First-principles data

Crystal & Case & Theory & Remark & Result \\
\hline
substitutional Cu on the Ru site at the Σ3 (112)[1-10] symmetric tilt grain boundary of CsCl-type RuAl & site of lowest segregation energy, one solute atom per 0.87 nm² & r2SCAN & the host has moments that may be an artifact & shortest Cu-Al distance from the solute 2.56 Å; shortest Cu-Ru distance from the solute 2.61 Å; Bader charge of solute Cu -0.61 e; volume of the Voronoi polyhedron around the Cu solute 13.8 Å^3 \\
Ca-Si co-doped wurtzite GaN with 8.33% Ca and 8.33% Si on the cation sites & (0001) epitaxial film, +2% biaxial strain, alloy modeled by one Ga40Ca4Si4N48 SQS & LDA & the same calculation in r2SCAN+rVV10 missed its lab check & ion-clamped dielectric constant perpendicular to c 5.85; ε∞ parallel to c 5.89 \\